Computed values

Q: What does r2SCAN meta-GGA give for AlBP2 (P3m1) (-0.5% biaxial strain in the (11-20) plane)?
A: The effective mass of electrons is 0.29 m_0.

Q: What does PET-OMat-S (machine-learned potential) give for CrB-type niobium monoboride (+1.12% shear strain between [010] and [001])?
A: The ΔE vs. the undeformed cell is 0.751 meV per atom and the shear stress σ_s is 1.878 GPa.